DFT results

RPBE//rev-vdW-DF2 gives N adatom on Mo(110) precovered with 10.7 O atoms per nm² (1.12 nm² surface supercell) (remark: the same calculation in rev-vdW-DF2 missed its lab check on clean surfaces; the layer rearranges into a higher form than its reference, and a lower one may exist; the layer has a lower arrangement that the search missed) a formation energy (against NH3(g) and H2(g)) of -0.15 eV and a change in adsorption energy from the clean surface (positive if weaker) of 0.43 eV.

rev-vdW-DF2 gives CHCHCHC/Co(0001) (remark: this method missed its lab check) a formation energy (against CH4(g) and H2(g)) of 4.13 eV.

DD-PBE0 gives fluorine interstitial (F_i) in low-density amorphous InGaZnO<sub>4</sub>, density 4.75 g/cc (site where it relaxes to a fluoride ion in charge state -1, F coordinated to two Zn atoms at 1.94 and 2.05 Å, E<sub>F</sub> at the CBM, relative to ½F<sub>2</sub>) (remark: a learned potential made the glass; not checked against measurements; one site in one model) a formation energy (charge -1) of -3.81 eV.

r2SCAN predicts that interstitial F in amorphous In-Ga-Zn oxide (In:Ga:Zn = 2:2:1) (at a site where it rests at charge -1 as a fluoride ion, with F bonded to In at 2.18 Å, Ga at 2.22 Å, In at 2.46 Å, Fermi level at the conduction band minimum, against ½F2) (remark: a learned potential made the glass; not checked against measurements; one site in one model) has a formation energy (charge -1) of -3.35 eV.